Calculated properties

r²SCAN+rVV10 gives C2H8CdCl3N (P21/c, #14) a nitrogen 2p occupation number per atom of 3.5, a normalized first moment of the occupied N 2p projected density of states about the VBM of -6.87 eV, a hydrogen 1s occupation number per atom of 0.6, a normalized first moment of the occupied H 1s projected density of states about the VBM of -5.01 eV, a cadmium 4d occupation number per atom of 10 and a normalized first moment of the occupied Cd 4d projected density of states about the VBM of -6.38 eV. r2SCAN meta-GGA predicts that YMgZn4 (P6/mmm, #191) has an yttrium 4d occupation number per atom of 2.8, an Y 4d-band center vs. EF (occupied states) of -1.77 eV, a zinc 3d occupation number per atom of 10 and a Zn 3d-band center vs. EF (occupied states) of -7.42 eV. r2SCAN meta-GGA gives Pd5AuGe (P4/mmm) a palladium 4d occupation number per atom of 9.4, a Pd 4d-band center vs. EF (occupied states) of -2.58 eV, a gold 5d occupation number per atom of 9.7, an Au 5d-band center vs. EF (occupied states) of -4.06 eV, a germanium 4s occupation number per atom of 1.4 and a Ge 4s-band center vs. EF (occupied states) of -9.57 eV. r²SCAN+rVV10 predicts that FrMgBr3 (P63/mmc, #194) has a bromine 4p occupation number per atom of 5.7 and a normalized first moment of the occupied Br 4p projected density of states about the VBM of -1.29 eV.